Within HSE06, Pb3Sn3S2Se4 [P-3m1] is found to have a calculated band gap of 0.20 eV.
Within B3LYP, Al1 Ga3 P2 Sb2 [#35] (+3% [001] uniaxial strain) is found to have a lowest optical phonon at the zone centre (negative if imaginary) of 77.97 cm⁻¹.